Computed values

CuYBaTe3 (Cmcm, no. 63), (130) surface by r²SCAN+rVV10 -> ionization potential 4.25 eV
NbCoSr4O8 (Cmmm, no. 65), (010) surface, without spin polarization by r2SCAN -> ionization potential 3.05 eV
CuLa3GeSe7 (P6_3, no. 173), (10-10) surface by r2SCAN -> ionization potential 5.43 eV
Cd5OS4 (I-4, no. 82), (120) surface by r²SCAN+rVV10 -> ionization potential 6.20 eV
Sr2Ca(PO4)2 (R-3m), (0001) surface by r2SCAN -> ionization potential 4.45 eV
Al6Ca4O12S (I-43m, no. 217), (110) surface by r2SCAN -> ionization potential 4.10 eV
MgF2 (magnesium fluoride) (Pbcn, no. 60), (110) surface by r2SCAN -> ionization potential 9.03 eV
MgSb2O6 (magnesium antimonate) (P-31m, no. 162), (0001) surface by r²SCAN+rVV10 -> ionization potential 7.44 eV
HfCu2Sr2Se5 (C2/m, no. 12), (10-1) surface by r²SCAN+rVV10 -> ionization potential 4.82 eV
Zn2TeS (Pna2_1, no. 33), (210) surface by r²SCAN+rVV10 -> ionization potential 5.91 eV
CaPbB2O6 (R-3, no. 148), (10-14) surface by r2SCAN -> ionization potential 6.62 eV
Pb3GeO5 (P21), (101) surface by r2SCAN -> ionization potential 5.52 eV
In3CuAs2Se2 (P-4m2, no. 115), (001) surface by RPBE -> ionization potential 5.67 eV
BiSn7O16 (Immm), (010) surface by r2SCAN -> ionization potential 7.43 eV
CuSbTe2 (copper antimony ditelluride) (Pnma, no. 62), (001) surface by r²SCAN+rVV10 -> ionization potential 4.98 eV
BiSbS3 (Pnma), (100) surface by r²SCAN+rVV10 -> ionization potential 5.81 eV
MnZnSiO4 (R-3, no. 148), (11-20) surface by r²SCAN+U -> ionization potential 5.48 eV
PrInO3 (praseodymium indate) (Pnma, no. 62), (121) surface by r2SCAN (remark: 4f levels left out) -> ionization potential 6.06 eV
RhNi15Si8O32 (P-1, no. 2), (11-1) surface by r²SCAN+U -> ionization potential 4.72 eV
CuAsSe (Pnma), (100) surface by r2SCAN -> ionization potential 4.46 eV
Ba4In2Te2S5 (P4/mbm), (100) surface by r2SCAN -> ionization potential 5.10 eV
CrLiSi2O6 (C2/c, no. 15), (110) surface by r²SCAN+U -> ionization potential 6.26 eV
MgLa2BaO5 (Immm, no. 71), (013) surface by r2SCAN -> ionization potential 4.69 eV
Al2CaAs2 (R-3m, no. 166), (10-14) surface by r2SCAN -> ionization potential 3.51 eV